Computed values

[r²SCAN] Y5Cu2Al intermetallic (I4/mcm): incompressibility = 57 GPa